{"compound": "CdAl2Se2Te2", "space_group": "P1, No. 1", "method": "PW91", "electron band mass [m0]": 0.20}
{"compound": "titanium dioxide", "space_group": "P3_121, No. 152", "system": "+1% uniaxial strain along [11-20], other dimensions held", "method": "DFT-PBE", "electron band mass [m0]": 1.19, "observed": "unstrained TiO2 (anatase, I41/amd): electron mass = 1 m_e (smallest effective mass, slightly oxygen-deficient)"}
{"compound": "HfTi3O8 (hafnium titanium oxide)", "space_group": "C2/m, No. 12", "system": "+1.5% uniaxial strain along [010]", "method": "DFT-PBEsol", "remark": "doubtful", "electron band mass [m0]": 0.90}
{"compound": "ZrTi3O8 (zirconium titanium oxide)", "space_group": "P-4m2, No. 115", "method": "DFT (r2SCAN)", "electron band mass [m0]": 0.72}
{"compound": "Sr2TiSnO6 (strontium titanium tin oxide)", "space_group": "Pmm2, No. 25", "method": "DFT (r2SCAN)", "remark": "doubtful", "electron band mass [m0]": 1.04}
{"compound": "Sr3GaPO7", "space_group": "P6_3mc, No. 186", "method": "DFT (r2SCAN)", "electron band mass [m0]": 0.49}
{"compound": "Li2MnCl4 (lithium manganese chloride)", "space_group": "Fmmm, No. 69", "system": "+3% biaxial strain in the (001) plane", "method": "DFT-PBEsol", "remark": "doubtful", "electron band mass [m0]": 9.03}
{"compound": "manganite (HMnO2)", "method": "DFT (r2SCAN)", "electron band mass [m0]": 1.56}
{"compound": "YTaO4", "space_group": "P21", "method": "DFT-PBEsol", "electron band mass [m0]": 1.39}
{"compound": "GeSi9", "space_group": "I-4m2, No. 119", "system": "+0.8% uniaxial strain along [100]", "method": "GFN1-xTB (tight binding)", "electron band mass [m0]": 0.36}
{"compound": "KBBF (KBe2BO3F2)", "system": "-1.5% biaxial strain in the (0001) plane", "method": "DFT (LDA)", "electron band mass [m0]": 0.59}
{"compound": "ZnCd5Te6 (zinc cadmium telluride)", "space_group": "P31m, No. 157", "method": "DFT-PBE", "electron band mass [m0]": 0.07}
{"compound": "KScHf2O6 (potassium scandium hafnium oxide)", "space_group": "Amm2, No. 38", "method": "DFT (r2SCAN)", "remark": "doubtful", "electron band mass [m0]": 2.22}
{"compound": "Ge3Si3N8", "space_group": "C2, No. 5", "system": "-2.4% biaxial strain in the (010) plane", "method": "DFT-PBE", "electron band mass [m0]": 0.39}
{"compound": "BaNCOCl", "space_group": "P2_1/m, No. 11", "method": "DFT-PBE", "electron band mass [m0]": 0.80}
{"compound": "zinc silicon nitride", "space_group": "P3m1, No. 156", "method": "DFT (LDA)", "electron band mass [m0]": 0.31}
{"compound": "rhombohedral bismuth ferrite", "space_group": "R3c, No. 161", "system": "+3.6% biaxial strain in the (0001) plane, other dimensions held", "method": "mBJ", "electron band mass [m0]": 6.02}
{"compound": "Cd3ZnSSe3", "space_group": "Cm, No. 8", "system": "+2% biaxial strain in the (001) plane", "method": "DFT-PBE", "electron band mass [m0]": 0.07}
{"compound": "HfSi2O6", "space_group": "C222, No. 21", "system": "+5.4% shear strain between [100] and [010]", "method": "DFT (LDA)", "electron band mass [m0]": 0.57}
{"compound": "Al3PAsSb", "space_group": "P3m1, No. 156", "method": "DFT-PBE", "remark": "doubtful", "electron band mass [m0]": 0.15}
{"compound": "Al4In7GaN12 (aluminum indium gallium nitride)", "space_group": "P3m1, No. 156", "method": "revPBE", "electron band mass [m0]": 0.09}
{"compound": "sodium tetrachlorobismuthate", "system": "ultrathin sheet", "method": "DFT-PBEsol", "electron band mass [m0]": 0.59}
{"compound": "LaPb2TaO6 (lanthanum lead tantalum oxide)", "space_group": "C2/m, No. 12", "method": "DFT-PBE", "electron band mass [m0]": 0.37}
{"compound": "GeBiSbS4", "space_group": "Cm, No. 8", "method": "rev-vdW-DF2", "remark": "doubtful: the gap is so narrow that the bands may be inverted", "electron band mass [m0]": 0.93}
{"compound": "scandium niobate", "space_group": "Cmmm, No. 65", "method": "DFT-PBE", "electron band mass [m0]": 0.87}
{"compound": "BiAlO3 (bismuth aluminum oxide)", "space_group": "R3m, No. 160", "method": "DFT-PBEsol", "electron band mass [m0]": 0.30}
{"compound": "Mg5ZnSe6 (magnesium zinc selenide)", "space_group": "Cmmm, No. 65", "method": "mBJ", "remark": "doubtful", "electron band mass [m0]": 0.37}
{"compound": "BaTi2O5", "space_group": "C2/m", "system": "+1.5% biaxial strain in the (001) plane", "method": "DFT (r2SCAN)", "electron band mass [m0]": 0.96}
{"compound": "CdZn2Sc2O6 (cadmium zinc scandium oxide)", "space_group": "R3m, No. 160", "method": "DFT (r2SCAN)", "electron band mass [m0]": 0.42}
{"compound": "InGa5P6 (indium gallium phosphide)", "space_group": "Cm, No. 8", "method": "PBEsol+D3(BJ)", "electron band mass [m0]": 0.13}
{"compound": "GeSi2S6", "space_group": "C222, No. 21", "method": "DFT-PBEsol", "electron band mass [m0]": 0.39}
{"compound": "SbAlSe2Te", "space_group": "R3m, No. 160", "method": "PBE+D3(BJ)", "remark": "doubtful: the gap is so narrow that the bands may be inverted", "electron band mass [m0]": 0.23}